First-principles data

Co3W2Si(0001) surface (space group P6_3/mmc, No. 194); r2SCAN meta-GGA; surface formation energy: 2.94 J/m2
AcWN3 (space group R3m), (11-23) surface; r2SCAN meta-GGA (remark: may be polar); surface formation energy: 1.67 J/m2
Pt5Pd2Ni2(109) surface (space group I4/mmm, No. 139); r2SCAN meta-GGA; surface formation energy: 1.70 J/m2
(C16H17ONSe)(C16H17O2N) (space group P1, No. 1), (100)-oriented surface; r2SCAN+D4; surface formation energy: 0.12 J/m2
ZrNi4Sb2 (space group P42/mnm), (310) surface, no spin; DFT-LDA; surface formation energy: 1.28 J/m2
Co2SrO4(101) surface (space group Pnma, No. 62), without spin polarization; r2SCAN meta-GGA; surface formation energy: 1.84 J/m2
NiCo2Si6(031) surface (space group Immm, No. 71), without spin polarization; r2SCAN meta-GGA; surface formation energy: 1.59 J/m2
As7P(0001) surface (space group R3m, No. 160); r2SCAN+D4; surface formation energy: 0.20 J/m2